{"compound": "dried amorphous SiO2, with strained, exposed Si and 1.4 free OH per nm²", "system": "reaction O-H* + RuO4 → O-RuO3(OH)*, 1.45 nm² cell", "method": "rev-vdW-DF2//r²SCAN+rVV10", "remark": "not checked against measurements; one patch of a glass that a learned potential made; the slab has a lower form", "reaction energy with the products still adsorbed, referenced to the separated reactants [eV]": 0.54}
{"compound": "amorphous InGaZnO4 of low density (5.53 g/cm³)", "system": "Ga atom (bonded to 4 O at 1.82 to 1.93 Å), defect-free, quenched sample 1", "method": "r²SCAN with semicore states", "remark": "such values missed their lab check; a learned potential made the glass", "nuclear quadrupole coupling constant C_Q of ⁷¹Ga [MHz]": 19.9}